Computed values

Calculations on the point defect Al_{Si} in willemite-II Si3N4 (1 in 12) with MACE-MPA-0 (machine-learned potential) yield a substitution energy of 0.60 eV.